Calculated properties

Hf4C3N(110) surface (P4/mmm, #123), t_film = 6.9 Å by rev-vdW-DF2 -> workfunction 3.64 eV
BaMgAuGa2(100) surface (Imm2, #44), t_film = 4.5 Å by r2SCAN+SOC -> workfunction 2.51 eV
Ba2YS3, (010)-oriented slab, around 13 Å in thickness, indices relative to the ordered structure's axes by rev-vdW-DF2 -> workfunction 2.76 eV
D024 ZrPt3 (P63/mmc), (0001) surface, 6.9 Å film by GGA-PBEsol -> workfunction 5.08 eV
TiNi5Cu2(100) surface (I4/mmm, #139), t_film = 7.2 Å by LDA -> workfunction 4.53 eV
SrZn2Ge2(100) surface (P4/nmm, #129), t_film = 4.3 Å by r²SCAN -> workfunction 3.77 eV
RhCu5Al6(010) surface (Cmmm, #65), t_film = 18.9 Å by GGA-PBEsol -> workfunction 4.70 eV
Mn4AlSnC2(11-20) surface (P-6m2, #187), t_film = 5.9 Å by HSE06 (remark: not the ground state; doubtful) -> workfunction 4.20 eV